ScGd<sub>3</sub>O in Pm-3m, cubic, at 4.5 GPa / HISS (remark: not the ground state) / V/N 23.4 A^3/atom
Ta7Pt in I4/mmm / HSE06 hybrid DFT / V/N 17.5 A^3/atom